Crystal & Symmetry & Case & Theory & Minimum Co–Co nearest-neighbor distance [Å] & Minimum Co–Si nearest-neighbor distance [Å] & Minimum Si–Si nearest-neighbor distance [Å] \\
\hline
cubic CoSi & P213, no. 198 & site-exchange disorder, Bragg–Williams order parameter 0.90, with 1 for perfect order and 0 for complete disorder, initialized ferromagnetically & DFT-PBEsol & 2.33 & 2.17 & 2.34 \\